Task: estimate the r²SCAN result for HfO<sub>3</sub>Zn (R-3c).
Answer: hole mass (harmonic mean over directions) 1.426 m_e

Q: What does B3PW91 give for BeTe (F-43m) (+1.6% biaxial strain in the (111) plane, other dimensions held)?
A: The calculated band gap is 3.10 eV.
Experimentally, unstrained BeTe (zinc blende, F-43m) has a band gap of 2.8 eV (300 K, indirect, optical reflection).

Q: What does GGA-PBEsol give for Pb3F4Br2 (P-3m1)?
A: The formation energy is -1.87 eV per atom.

Task: estimate the HSE result for LuZn2SbO6 (R3) (remark: doubtful: it includes the strain energy of another functional's geometry).
Answer: formation energy -2.07 eV per atom

Q: What does r²SCAN give for tetragonal strontium molybdate(VI) (under 4 GPa)?
A: The electron effective mass is 2.65 electron masses.

Q: What does r2SCAN+rVV10 give for AsBPSb (R3m)?
A: The lattice constant a is 3.173 Å, the lattice constant c is 25.64 Å, the density is 5.312 g/cm³ and the mean distance to the nearest neighbour is 2.137 Å.

Task: estimate the r²SCAN result for AlCuPt<sub>2</sub> (P2/m) (+1% [001] uniaxial strain).
Answer: longest distance from Pt to its first shell of neighbours 2.847 Å and mean transverse strain -0.378 %

Task: estimate the MACE-MPA-0 (machine-learned potential) result for Ag<sub>2</sub>Ni<sub>7</sub> (P-62m).
Answer: volume 12.7 Å³ per atom